Co8 Fe2 Rh1 in C2/m, No. 12 by r²SCAN → E_f 0.01 eV atom⁻¹
Cs2 Er2 Np1 S6 in C2/m, No. 12 by r2SCAN+rVV10 → E_f -2.10 eV atom⁻¹